At the r²SCAN level, CuAu-ordered GaCuS2 shows a mean electron mass of 0.17 electron masses. Measurements on GaCuS2 (I-42d) find an electron mass of 0.13 m_e (phase-shift-difference).
At the PET-OMAD-S (machine-learned potential) level, CaMg7Se8 (calcium magnesium selenide) (space group F-43m) shows a volume of 27.2 Å³ per atom.
At the GGA-PBEsol level, InAl2GaAs2Sb2 (space group Pm) (+1.5% biaxial strain in the (010) plane) shows a volume of 27.6 Å³ per atom.
At the HSE06+BSE level, SiC (space group P3m1) (+3% [11-20] uniaxial strain) shows a refractive index at 589 nm with excitons of 2.723. In the lab, unstrained SiC (6H, P63mc) shows a refractive index of 2.6 (visible range).